According to r2SCAN+rVV10, AuIrBaSb2 (P4/nmm, #129) has a real relative permittivity (n² − k²) at 633 nm of 0.04 and an imaginary permittivity ε″ at 633 nm of 12.